Computed values

- strontium calcium gallium oxide (SrCa2Ga4O9) (R32, rhombohedral): HSE06 hybrid DFT computed band gap 4.17 eV
- TaNbS5 (P4/nmm): GGA-PBEsol shear modulus (Hill average) 17.45 GPa, Young's modulus (Hill average) 46.66 GPa, elastic constant C11 82.40 GPa, elastic constant C12 44.86 GPa, elastic constant C13 33.71 GPa, elastic constant C33 54.58 GPa